DFT results

Task: estimate the DFT (LDA) result for Y3Mn3S8 (space group R-3m) (remark: not the ground state).
Answer: electronic density of states near the Fermi level (within about 0.4 eV) 0.290 states/eV per atom, spin polarization near the Fermi level 17.70 % and highest spin moment of any atom 4.072 μ_B

Q: What does DFT-HSE06 give for a neutral aluminum vacancy (V(Al)) in Pt2CuAl2 (space group #127) (cell size N_atoms = 30)?
A: The electronic density of states near the Fermi level (within about 0.4 eV) is 0.205 states/eV per atom.

Task: estimate the HISS result for a substitutional cadmium impurity at the magnesium site (Cd(Mg)) in Sr4Mg3 (space group #65) (substituted fraction x = 1/12).
Answer: electronic density of states near the Fermi level (within about 0.4 eV) 0.864 states/eV per atom

Task: estimate the vdW-DF-cx result for a substitutional selenium impurity at the tellurium site (Se(Te)) (site 3 of 6) in a sheet of SnSb3Te6 (substituted fraction x = 1/12).
Answer: electronic density of states near the Fermi level (within about 0.4 eV) 0.374 states/eV per atom

Q: What does DFT-HSE06 give for neutral antisite gallium on the indium sublattice (Ga(In)) (next to 9 In and 2 Sn) in In6GaSn2 (space group #12) (cell size N_atoms = 27)?
A: The electronic density of states near the Fermi level (within about 0.4 eV) is 0.409 states/eV per atom.

Task: estimate the DFT-PBEsol result for a substitutional germanium impurity at the aluminum site (Ge(Al)) (next to 6 Al, 3 Ta and 3 Zr) in Zr3Ta3Al2C4 (space group #156) (substituted fraction x = 1/6).
Answer: electronic density of states near the Fermi level (within about 0.4 eV) 0.309 states/eV per atom

Q: What does DFT-PBEsol give for a neutral strontium vacancy (V(Sr)) (site 1 of 2) in Sr3Ta2TiO9 (space group #164) (cell size N_atoms = 45)?
A: The electronic density of states near the Fermi level (within about 0.4 eV) is 0.198 states/eV per atom.

Task: estimate the DFT-PBEsol result for a substitutional hafnium impurity at the tin site (Hf(Sn)) in Ba2ScSnO6 (space group #225) (substituted fraction x = 1/4).
Answer: electronic density of states near the Fermi level (within about 0.4 eV) 0.719 states/eV per atom